DFT results

According to HSE06-D3(BJ)//r2SCAN+rVV10, the etch step (*NH)Si(CH3)3 + HF(g) + H2O(g) → *NH2 + H2O(g) + SiF(CH3)3(g) (HF breaking the last Si-N back bond, with H2O as the proton's relay) on α-cristobalite SiO2(101) surface with 4.9 single silanols/nm² (periodic slab with a lateral area of 1.63 nm²) (remark: r2SCAN+rVV10 missed its lab check on barriers) has an Ea (from the adsorbed state) of 0.88 eV, a saddle-point energy relative to the separated-reactant asymptote of -0.61 eV and a backward barrier from the surface-bound products of 0.96 eV.